self-standing TiO2(100) film of 6 cationic layers derived from the bulk brookite structure, hkl in the 9.2 × 5.4 × 5.1 Å cell setting, 1 HF/28 Å² adsorbed on each face | r²SCAN+rVV10 (remark: not checked against measurements) | ECN of cation layer 1 from each surface, averaged over the two sides 4.9 | ECN of cation layer 2 from each surface, averaged over the two sides 5.9 | ECN of cation layer 3 from each surface, averaged over the two sides 5.8
gaseous MnO2, name: manganese dioxide | ωB97X-D3(BJ) | Hirshfeld charge of the manganese atom 0.63 e | per-atom O Hirshfeld charge -0.31 e | unpaired spin population on manganese from Hirshfeld analysis 3.12 | Hirshfeld Nα − Nβ for each O atom -0.06
an extra Ga atom in organosilicate glass (SiCOH) with two methyl groups to three Si, charge +1, Fermi level at mid-gap, mean over cells' lowest sites | HSE06 on r²SCAN geometries (remark: not checked against measurements; the glass is a bond-switching model) | E_sol (ref. free Ga atom) -1.56 eV
amorphous 2:1:2 indium-gallium-zinc oxide, O atom (bonded to 2 In and 2 Zn; 3.56 Å from the defect) at an O vacancy holding two H (charge 0; as two H on metals; the missing O was bonded to 2 In, 1 Ga and 1 Zn; nearest metals Zn at 1.9 Å, In at 2.2 Å, Ga at 2.3 Å, In at 2.6 Å and Zn at 3.1 Å) | LAK on r²SCAN geometries (remark: such values missed their lab check; a learned potential made the glass; includes a lasting rearrangement of the glass) | nuclear quadrupole coupling constant C_Q of ¹⁷O -0.93 MHz
an adlayer of atomic P on Si-terminated tetragonal MoSi2(112), 1.24 nm² cell | optB88-vdW//rev-vdW-DF2 (remark: not checked against measurements; the surface itself rearranges; at best metastable in rev-vdW-DF2; may be far too high, as forms that rebuild the surface were set aside) | average formation energy per adsorbate with respect to PH3 and H2 gases, 16.9 adsorbates/nm² -0.13 eV
Pca2₁ ZrO2 with 6.25% Sc on cation sites, compensated by vacancies on 1.56% of O sites, (111)-oriented film, ε = -1% (biaxial), one Zr30Sc2O63 special quasirandom structure, monodomain, x1 along the long cell axis, x3 along P referenced to fluorite | DFT-PBEsol (remark: not checked against measurements) | elastic stiffness constant C44 77 GPa | elastic stiffness constant C55 82 GPa | elastic stiffness constant C66 115 GPa
beta-Ga2O3 (C2/m), vacancy on O's site, fourfold O site, neutral, averaged over directions | PBEsol (partly with r²SCAN force constants) + T-matrix and Boltzmann transport (remark: the same calculation in r2SCAN missed its lab check; a lower structure may have been missed; this charge state may not be the stable one) | number density of defects degrading the 300 K lattice thermal conductivity by 10% 4.4e+19 cm⁻³ | number density of defects degrading the 300 K lattice thermal conductivity by 50% 8.3e+20 cm⁻³
Si(100)-(2×1), with one H on each dimer atom, adsorbed product of the step Si-H* + MoCl5 → Si-Cl* + MoHCl4, coverage 0.85 per nm² | r²SCAN on r²SCAN+rVV10 geometries (remark: the product may have lower forms) | ΔVL on adsorption with respect to the adsorbate-free substrate 0.21 eV
wurtzite-type AlN with scandium substituted on 37.5% of the cation sites, zero stress, one Al30Sc18N48 special quasirandom structure (SQS), single-domain | r²SCAN+rVV10 | elastic stiffness constant C11 305 GPa | elastic stiffness constant C12 150 GPa | elastic stiffness constant C13 138 GPa | elastic stiffness constant C33 191 GPa | elastic stiffness constant C44 101 GPa
gas-phase dissociative ionization e⁻ + Si(nBu)Cl2 → SiCl2⁺ + nBu + 2 e⁻ | PBE0-D3(BJ)//ωB97X-D3(BJ) (remark: not checked against measurements) | 0 K thermochemical threshold energy 11.51 eV
cubic MgO (210) slab model (rock salt, Fm-3m, 9 cation layers, no substrate), without adsorbed species | r²SCAN+rVV10 (remark: not checked against measurements) | surface energy (mean of both faces) 2.05 J m⁻² | energy relative to the bulk rock salt (Fm-3m) phase 558.2 meV per cation | absolute vacuum-level difference between the two surfaces 0.00 eV
gaseous CH3OO, name: methylperoxyl radical | binary-encounter-Bethe (BEB) theory on Hartree-Fock orbitals with an ωB97M-V threshold (remark: not checked against measurements) | Maxwell-averaged electron ionisation rate coefficient ⟨σv⟩ at Te = 2 eV 4.2e-17 m³/s | Maxwell-averaged electron ionisation rate coefficient ⟨σv⟩ at Te = 3 eV 4.5e-16 m³/s | Maxwell-averaged electron ionisation rate coefficient ⟨σv⟩ at Te = 5 eV 3.9e-15 m³/s | Maxwell-averaged electron ionisation rate coefficient ⟨σv⟩ at Te = 10 eV 2.7e-14 m³/s